{"compound": "trigonal Si6O", "space_group": "P-31c", "method": "PBEsol", "atomic volume [Å³/atom]": 13}
{"compound": "trigonal ordered AlP0.5As0.5", "space_group": "P3m1", "method": "LDA", "atomic volume [Å³/atom]": 21}
{"compound": "V2ZrSi2", "space_group": "I4/mmm", "method": "MACE-MPA-0 (machine-learned potential)", "atomic volume [Å³/atom]": 15}
{"compound": "monoclinic Si2GeO6", "space_group": "C2", "system": "-2% biaxial strain in the (001) plane", "method": "PBEsol", "atomic volume [Å³/atom]": 13}